Simulation summary

CaAu4Ag2 in I4/mmm, tetragonal by r²SCAN => a 7.139 angstrom, lattice constant c 5.375 angstrom, volumetric mass density 12.65 g/cm^3, average distance from each atom to its closest neighbor 2.813 angstrom, shortest interatomic distance 2.687 angstrom
NbRu6Al5 in C2/m, monoclinic, Pb_Al (site 3 of 3), 1 in every 10 substituted by r²SCAN => a 7.459 angstrom, unit-cell parameter b 12.88 angstrom, lattice constant c 4.309 angstrom, mean distance between the dopant and its 8 nearest neighbours 2.701 angstrom, volumetric strain based on volume per atom 2.745 %